Calculated properties

Ta5Cr [C2/m] by DFT-HSE06 (remark: without LO-TO splitting) => ω_max(Γ) 263 1/cm
SrRuTeO6 [P312, #149] by mBJ (remark: doubtful) => average electron effective mass 4.44 mₑ
MgLiCuSnS4 [I-4, #82], (001)-plane biaxial strain: +2% by RS-DDH+SOC => calculated min. direct gap 2.409 eV
NbTa2VC2 [Pm, #6] by r2SCAN+SOC => E_f -0.64 eV/atom